{"formula": "ordered Hf0.5Zr0.5O2", "sg": "Pc, monoclinic", "case": "Y-H pair (Y_Hf–H_i), polar orthorhombic phase, Hf and Zr in alternate (001) planes, charge -1, spin 1/2, about C1 symmetry, nucleus: H with 1 O at 1.02 Å, 1 Y at 2.41 Å, 1 Hf at 2.42 Å and 1 Zr at 2.57 Å, part of the defect, 2.57 Å from the atom with the most spin", "xc": "HSE06", "remark": "this charge is never the stable one", "weakest principal component of the ¹H hyperfine interaction [MHz]": 5.57, "¹H hyperfine parameter A2 (principal values ordered by magnitude) [MHz]": 8.22, "largest-magnitude principal value of the ¹H hyperfine tensor [MHz]": 65.9}